Computed values

According to DFT (PBEsol), CaIr2As2 (I4/mmm) has a DOS near EF (about ±0.2 eV) of 0.415 states/eV per atom, a stiffness matrix element C11 of 196.6 GPa, a stiffness matrix element C12 of 105.7 GPa, a stiffness matrix element C13 of 69.88 GPa, a stiffness matrix element C33 of 106.8 GPa and a stiffness matrix element C44 of -35.69 GPa. According to DFT-LDA, corundum-type chromia (shear strain of +1.2% between the [11-20] and [1-100] directions) has a magnetization M of 0.00 μB per atom. According to DFT (PBE), MoW6Ta (P2/m) (+2% biaxial strain parallel to (001), zero out-of-plane strain) has a calculated band gap of 0.00 eV. At the MACE-MPA-0 (machine-learned potential) level, AlAuCu2 (Fm-3m) (remark: without LO-TO splitting) shows an ω_max(Γ) of 231 cm^-1. According to PET-OMat-S (machine-learned potential), manganese dioxide (MnO2) (Fm-3m) has a ΔE (vs. Fd-3m phase) of 283.5 meV per atom. At the DFT (PBEsol) level, In2PdNi (C2/m) (using the NiAuIn2 cell parameters) shows a ⟨dNN⟩ of 2.670 Å and a mean bond length between the Pd site and its 10 nearest neighbours of 2.758 Å. At the CHGNet 0.3.0 (machine-learned potential) level, SnSi2 (P3m1) shows a bulk elastic modulus of 65 GPa. At the DFT-LDA level, NbW2MoS8 (P3m1) (-1% biaxial strain in the (0001) plane) shows a DOS near EF (about ±0.4 eV) of 0.198 states/eV per atom. According to DFT (PBE), WRuO4 (Cmmm) (-3% biaxial strain in the (010) plane) has a DOS near EF (about ±0.2 eV) of 0.426 states/eV per atom and an average in-plane stress (tensile positive) of -22.45 GPa. According to DFT (PBE), CuNi (P4/nmm) has a cell volume per atom of 11.4 Å3/atom. At the PET-MAD-S 1.6+D3(BJ) (machine-learned potential) level, GaBe2N2Cl (P-6m2) shows a formation enthalpy of -0.66 eV per atom. At the DFT (PBEsol) level, CoRuV2Si2 (R-3m) (-1.5% biaxial strain parallel to (0001), zero out-of-plane strain) shows a DOS near EF (about ±0.2 eV) of 0.921 states/eV per atom, an E_strain of 8.116 meV per atom and an average in-plane stress (tensile positive) of -6.242 GPa.